First-principles data

| crystal | symmetry | case | functional | electron work function [eV] |
|---|---|---|---|---|
| monoclinic Sc5Ta2N8 | C2/m, #12 | (2 2 1) slab | r2SCAN | 2.77 |
| monoclinic NiFeTh3N5 | C2/m, #12 | (1 1 -2) slab | r2SCAN+rVV10 | 3.13 |
| monoclinic CaSc2Hf2N5 | C2/m, #12 | (1 0 1) slab | r2SCAN | 1.98 |
| tetragonal V3Re4Al | I4/mmm, #139 | (1 0 4) slab | r2SCAN | 4.43 |
| orthorhombic NbPt | Pmmn, #59 | (1 1 2) slab | r2SCAN | 4.52 |
| trigonal Nb3GaSi5 | P3121, #152 | (0001) slab | r2SCAN | 3.90 |
| tetragonal LaB2C2 | P4/mbm, #127 | (1 1 2) slab | r2SCAN | 2.14 |
| tetragonal ScZrN2 | P4/mmm, #123 | (1 1 0) slab | r2SCAN | 2.04 |
| NaTh2S3 | P63/mmc | (0001) surface | r2SCAN | 1.30 |
| AuAl | Pnma | (011) surface | LDA | 4.41 |
| TaFeRu2 | Fm-3m | (331) surface | r2SCAN | 4.39 |
| cubic LiPtPb | F-43m, #216 | (2 1 0) slab | r2SCAN+rVV10 | 4.01 |